At the LC-ωPBE-D3(BJ)/SMD//B3LYP-D4 level, the reaction of P(O)(OH)2(OP(O)(OH)2) with HF in water to yield P(O)F(OH)2 and H3PO4 (1 M in pure H2O, no dissociation, no explicit solvent waters) (remark: checked against only a few measurements; the continuum hydrates HF too weakly) shows a reaction Gibbs energy Δ_rG at 25 °C of -32.3 kJ/mol. According to r2SCAN + Landauer transport, interstitial H at the Σ5 (210)[001] symmetric tilt grain boundary in CsCl-type NiAl (5.45 solute atoms per nm²) (remark: this method missed its lab check on pure metals' clean boundaries; may not be converged) has a segregation-induced change in GB specific resistance of 0.126 fΩ m², an area-specific resistance of 0.943 fΩ m², a ⟨R⟩, average electron reflection probability of 49.0 % and a Landauer conductance per unit area of 0.5193 ×10¹⁵ S/m². At the DFT-r2SCAN level, Sb-substituted R3m InGaZnO4 (Ga-site fraction 6.25%, dopant density 7.7×10²⁰ cm⁻³) (crystal with Ga and Zn segregated by layer, superlattice of neutral dopant atoms, dopant-free r2SCAN cell parameters) (remark: not checked against measurements) shows an average linear lattice strain if the cell were allowed to relax of 0.357 %, a Δc/c upon cell relaxation of 0.304 %, a stress-free strain perpendicular to c of 0.384 %, a relative change in lattice parameter per unit dopant concentration of 4.66 Å^3 and a computed ΔE_g from dopant-induced strain only of -0.040 eV. According to optB88-vdW//rev-vdW-DF2, the reaction CHC* → C2* + H* on Cu(111) (remark: the same calculation in rev-vdW-DF2 missed its lab check) has an energy barrier for the surface reaction from the adsorbed initial state of 1.50 eV.